Computed values

monolayer PbSnS2 in the SnS structure, Sn and S on top, Pb and S at the bottom, concerted switching of the whole cell at fixed lattice vectors, s the path length through all atomic coordinates; r2SCAN+rVV10 (remark: not checked against measurements); polar displacement of the metals along the armchair axis at s = 0.58 Å: -0.17 Å; polar displacement of the metals along the armchair axis at s = 0.67 Å: -0.22 Å; polar displacement of the metals along the armchair axis at s = 0.74 Å: -0.26 Å